First-principles data

monoclinic MoWRu2Ni4Si10 in C2
functional: MACE-MPA-0 (machine-learned potential)
lowest optical phonon at the zone centre (negative if imaginary): 74.88 cm⁻¹

CdHgZn3Te5 in R3m
functional: hybrid DFT (HSE06)
calculated smallest direct gap: 1.169 eV

Ag2BrI, sheet
functional: MS2
remark: doubtful
electron affinity: 4.20 eV

As4Te3 in R-3m, +1.6% biaxial strain in the (0001) plane
functional: PET-OMAD-S (machine-learned potential)
energy relative to the unstrained cell: 2.834 meV/atom
mean in-plane stress, positive in tension: 1.123 GPa